- W2Mo2Se7Te (space group P3m1, no. 156), biaxially strained by +1% in the (0001) plane: GFN1-xTB (tight binding) hole mass (harmonic mean over directions) 0.663 m_e, energy relative to the unstrained cell 2.041 meV/atom, mean in-plane stress, positive in tension 1.657 GPa
- Mg3HgF8 (space group C2/m, no. 12): DFT (PBEsol) (remark: doubtful) hole mass (harmonic mean over directions) 7.046 m_e
- strontium tin oxide (space group R-3, no. 148): DFT (PBEsol) (remark: doubtful) hole mass (harmonic mean over directions) 2.162 m_e
- bismuth antimonate (space group Cmmm, no. 65), biaxially strained by -1.6% in the (001) plane: DFT-LDA hole mass (harmonic mean over directions) 0.667 m_e, energy relative to the unstrained cell 5.840 meV/atom, mean in-plane stress, positive in tension -4.150 GPa
- tetrabromogermane (space group P2_1/c, no. 14), at 2 GPa: r2SCAN+D3(BJ) (remark: doubtful) hole mass (harmonic mean over directions) 1.083 m_e
- Sb2SSeI2 (space group Pmn2_1, no. 31), [010] axis strained uniaxially by -1.2%: PBE+D3(BJ) hole mass (harmonic mean over directions) 0.996 m_e, energy relative to the unstrained cell 0.415 meV/atom, uniaxial stress, positive in tension -0.358 GPa
- sodium antimony hexafluoride (space group Fm-3m, no. 225): GLLB-SC (remark: doubtful) hole mass (harmonic mean over directions) 6.893 m_e
- LuAgS2 (space group I4_1/amd, no. 141), biaxially strained by +1.6% in the (100) plane: DFT (PBE) hole mass (harmonic mean over directions) 0.541 m_e
- MgBeSe2 (space group P6_3mc, no. 186): GLLB-SC hole mass (harmonic mean over directions) 0.624 m_e
- SnGe4S2Se3 (space group R3m, no. 160): DFT (PBE) (remark: doubtful) hole mass (harmonic mean over directions) 0.237 m_e
- GeSi2 (space group P-3m1, no. 164), biaxially strained by +2% in the (0001) plane: AM05 hole mass (harmonic mean over directions) 0.219 m_e
- SnSi7C8 (space group P3m1, no. 156): PW91 hole mass (harmonic mean over directions) 0.616 m_e
- AlNbO4 (space group P-4m2): revTPSS (remark: doubtful) hole mass (harmonic mean over directions) 1.029 m_e
- GaAlN2 (space group P3m1, no. 156): r2SCAN meta-GGA hole mass (harmonic mean over directions) 0.702 m_e
- SnCSi2O8 (space group Immm, no. 71): DFT (PBE) hole mass (harmonic mean over directions) 1.681 m_e
- In4SeS3 (space group P1, no. 1): PBE+D3(BJ) hole mass (harmonic mean over directions) 0.302 m_e, shear modulus (Hill average) 19.71 GPa, Young's modulus (Hill average) 49.89 GPa, Poisson's ratio (Hill average) 0.266, longitudinal speed of sound in a polycrystal 3.348 km/s
- LaAl2BiO6 (space group R32, no. 155): r2SCAN meta-GGA hole mass (harmonic mean over directions) 1.716 m_e
- Pb2HfTiO6 (space group P4/mmm, no. 123): DFT-LDA hole mass (harmonic mean over directions) 0.431 m_e
- hafnium(IV) chloride (space group P2/c, no. 13), [001] axis strained uniaxially by +0.5%: DFT-LDA (remark: doubtful: the differences between the cells may be largely numerical noise or rounding) hole mass (harmonic mean over directions) 1.587 m_e
- Bi2ScAlO6 (space group P4/mmm, no. 123), at 3 GPa: DFT (PBEsol) (remark: doubtful) hole mass (harmonic mean over directions) 1.496 m_e
- cubic strontium zirconium trioxide, at 5 GPa: DFT (PBE) (remark: doubtful) hole mass (harmonic mean over directions) 1.264 m_e
- B1 rubidium hydride, (001) biaxial strain, ε∥ = +1.5%, ε⊥ = 0: DFT (PBEsol) hole mass (harmonic mean over directions) 0.855 m_e, energy relative to the unstrained cell 0.650 meV/atom, mean in-plane stress, positive in tension 0.465 GPa
- K2AgBi (space group Cmcm, no. 63), ε = +1.5% along [100], all other strain components zero: DFT (PBEsol) hole mass (harmonic mean over directions) 1.273 m_e
- TaNO (space group C2/m, no. 12), [010] axis strained uniaxially by -0.5%: rev-vdW-DF2 hole mass (harmonic mean over directions) 1.113 m_e
- scandium orthotantalate (space group P2_1/c, no. 14): DFT (PBE) hole mass (harmonic mean over directions) 1.408 m_e
- MoWO6 (space group Amm2, no. 38), biaxially strained by +1.6% in the (001) plane: r2SCAN meta-GGA (remark: doubtful) hole mass (harmonic mean over directions) 1.645 m_e
- LuNbP2I2 (space group Pm, no. 6): PBE+D3(BJ) hole mass (harmonic mean over directions) 0.961 m_e
- silicon(IV) oxide (space group Pna2_1, no. 33): PBE+D3(BJ) (remark: doubtful) hole mass (harmonic mean over directions) 2.916 m_e
- Li6PAs (space group P-6m2): DFT (PBEsol) hole mass (harmonic mean over directions) 0.515 m_e
- SiGe (space group P6_3/mmc, no. 194): DFT (PBEsol) hole mass (harmonic mean over directions) 0.179 m_e
- GeSi5 (space group P3m1), +1% uniaxial strain along [0001]: DFT-LDA hole mass (harmonic mean over directions) 0.185 m_e
- InAl4P3As2 (space group R3m, no. 160): DFT (PBE) hole mass (harmonic mean over directions) 0.299 m_e